First-principles data

formula  case  method  remark  result
the aqueous cleavage of the Si-O bond of SiF3-OSi(NH2)3 (a cluster model of silicon oxynitride) by OH⁻  3 further explicit waters, etchant at 1 mol/L, associative path  r²SCAN-D4/SMD//B3LYP-D4  this method missed its lab check; no saddle was found, so a constrained structure stands in for it  Gibbs energy of the first transition state relative to the separated reactants (Si-O forms, 25 °C) 34.1 kJ/mol
cleavage of the Ge–Ge bond in Ge(OH)3-GeH3 (Ge cluster model) by F⁻ in aqueous solution  3 additional explicit H₂O, etchant at 1 mol L⁻¹, associative reaction path  PBE0-D3(BJ)/SMD//B3LYP-D4  this method missed its lab check; in ωB97M-V/SMD it lies below a neighboring minimum, so is no barrier from that side  Gibbs energy of the first transition state relative to the separated reactants (Ge-F forms, 25 °C) 38.9 kJ/mol
SiH2(OSiH3)–OSiH3 + F⁻ reaction in water (Si–O cleavage, cluster model of HSQ)  3 additional explicit H₂O, etchant at 1 mol L⁻¹, associative reaction path  ωB97M-V/SMD//B3LYP-D4  this method missed its lab check; no saddle was found, so a constrained structure stands in for it  Gibbs energy of the first transition state relative to the separated reactants (Si-F forms, 25 °C) 117.9 kJ/mol; Gibbs energy of the second transition state relative to the separated reactants (Si-O breaks, 25 °C) 68.5 kJ/mol
aqueous-phase scission of the silicon–oxygen bond in SiF3-OSiH3 (a molecular model for SiO2) by the OH⁻ ion  3 additional explicit H₂O, etchant at 1 mol L⁻¹, associative reaction path  ωB97M-V/SMD//B3LYP-D4  this method missed its lab check; no saddle was found, so a constrained structure stands in for it; in ωB97M-V/SMD it lies below a neighboring minimum, so is no barrier from that side  Gibbs energy of the first transition state relative to the separated reactants (Si-O forms and H transfer, 25 °C) 32.6 kJ/mol
cleavage of the Ge–Ge bond in GeH(GeH3)F-GeH3 (Ge cluster model) by F⁻ in aqueous solution  3 additional explicit H₂O, etchant at 1 mol L⁻¹, associative reaction path  LC-ωPBE-D3(BJ)/SMD//B3LYP-D4  this method missed its lab check; no saddle was found, so a constrained structure stands in for it; in ωB97M-V/SMD it lies below a neighboring minimum, so is no barrier from that side  Gibbs energy of the first transition state relative to the separated reactants (Ge-F forms, 25 °C) 33.5 kJ/mol
aqueous-phase scission of the germanium–silicon bond in GeH2(SiH3)-SiH3 (a molecular model for SiGe) by the NH2O⁻ ion  with 3 extra water molecules treated explicitly, 1 mol L⁻¹ etchant, direct pathway involving no adduct  ωB97M-V/SMD//B3LYP-D4  this method missed its lab check; no saddle was found, so a constrained structure stands in for it  Gibbs energy of the first transition state relative to the separated reactants (Ge-O forms and Ge-Si breaks, 25 °C) 106.2 kJ/mol
aqueous cleavage of the Si-Si bond of SiH-Si at a corner of a ten-atom cage cut from silicon and capped with H, as on a (111) face (a cluster model of silicon) by water  in neat water with 3 additional explicit waters, associative route  PBE0-D3(BJ)/SMD//B3LYP-D4  this method missed its lab check; in ωB97M-V/SMD it lies below a neighboring minimum, so is no barrier from that side  Gibbs energy of the first transition state relative to the separated reactants (Si-O forms and 2 H transfers, 25 °C) 108.5 kJ/mol; Gibbs energy of the third transition state relative to the separated reactants (2 H transfers, 25 °C) 121.5 kJ/mol
the aqueous cleavage of the Ge-Ge bond of GeH2F-GeH3 (a cluster model of germanium) by HF  3 further explicit waters, etchant at 1 mol/L, associative path  PBE0-D3(BJ)/SMD//B3LYP-D4  this method missed its lab check; in ωB97M-V/SMD it lies below a neighboring minimum, so is no barrier from that side  Gibbs energy of the first transition state relative to the separated reactants (Ge-F forms and 2 H transfers, 25 °C) 42.3 kJ/mol
oxidative attack of H2O2 on the Si–Si bond of the SiGe model cluster SiH2(OH)-Si(SiH3)(GeH3)2 in aqueous solution  reactants plus 3 explicit H2O, etchant conc. 1 M, multistep oxidative route  ωB97M-V/C-PCM//B3LYP-D4  this method missed its lab check; in ωB97M-V/SMD it lies below a neighboring minimum, so is no barrier from that side  Gibbs energy of the first transition state relative to the separated reactants (Si-O forms and 2 H transfers, 25 °C) 90.5 kJ/mol; Gibbs energy of the second transition state relative to the separated reactants (2 H transfers, 25 °C) 89.3 kJ/mol
the aqueous cleavage of the Si-F bond of SiH(SiH3)2-F (a cluster model of silicon after a halogen's etch) by water  3 further explicit waters, in pure water, associative path  r²SCAN-D4/SMD//B3LYP-D4  this method missed its lab check; in ωB97M-V/SMD it lies below a neighboring minimum, so is no barrier from that side  Gibbs energy of the first transition state relative to the separated reactants (Si-O forms and 2 H transfers, 25 °C) 51.8 kJ/mol; Gibbs energy of the second transition state relative to the separated reactants (Si-F breaks and 2 H transfers, 25 °C) 56.7 kJ/mol
the aqueous cleavage of the Si-N bond of Si(NH2)2F-NHSiH3 (a cluster model of silicon nitride) by H3PO4 with H3O⁺  3 further explicit waters, etchant at 1 mol/L, its parts already together, associative path  ωB97M-V/C-PCM//B3LYP-D4  this method missed its lab check; in ωB97M-V/SMD it lies below a neighboring minimum, so is no barrier from that side  Gibbs energy of the first transition state relative to the separated reactants (Si-O forms, 25 °C) -14.9 kJ/mol; Gibbs energy of the fifth transition state relative to the separated reactants (H transfer, 25 °C) -123.9 kJ/mol
aqueous cleavage of the Si-O bond of Si(OH)3-OSiH3 (a cluster model of SiO2) by water (helped by NH4⁺)  3 additional explicit H₂O, etchant at 1 mol L⁻¹, associative reaction path  ωB97M-V/SMD//B3LYP-D4  this method missed its lab check; in ωB97M-V/SMD it lies below a neighboring minimum, so is no barrier from that side  Gibbs energy of the first transition state relative to the separated reactants (Si-O forms and H transfer, 25 °C) 80.7 kJ/mol; Gibbs energy of the second transition state relative to the separated reactants (H transfer, 25 °C) 85.8 kJ/mol; Gibbs energy of the third transition state relative to the separated reactants (Si-O breaks, 25 °C) 79.9 kJ/mol